Computed values

compound, space group, case, theory, remark, result
Pd4AuIn3, P4/mmm, "neutral Au antisite on the In site (AuIn) (site 2 of 3), supercell size: 32 atoms", DFT-r2SCAN, -, largest host-atom relaxation distance 0.089 angstrom
Sr3SeTe2, Immm, "(100) surface, 9.1 Å film", DFT-r2SCAN, -, E_vac − E_VBM 4.44 eV
NiNbO4, C2/m, "(001) surface, 6.1 Å film", DFT-PBEsol, -, net magnetization 0.19 μ_B/atom
AsSeCl, P3m1, "two-dimensional structure, 2-layer slab", PBEsol+D3(BJ)+SOC, doubtful, CBM depth below vacuum 4.19 eV
HfNi2Si2, P4/nmm, "(100) surface, 3.7 Å film", DFT-HSE06, -, theoretical energy band gap 0.00 eV
Ta5Si3, Fmmm, "Cu-for-Si substitution (CuSi) (10-fold site), 1 in every 12 substituted", DFT-HSE06, doubtful: it includes the strain energy of another functional's geometry, substitution energy E_sub 1.62 eV
Cs4CrTe4, I-42m, -, BEEF-vdW, -, hole effective mass (harmonic mean over directions) 2.884 m₀; largest atomic spin magnetic moment 2.335 μ_B
In2SeS, P63mc, -, PET-OMat-S+D3(BJ) (machine-learned potential), -, bulk modulus B 31 GPa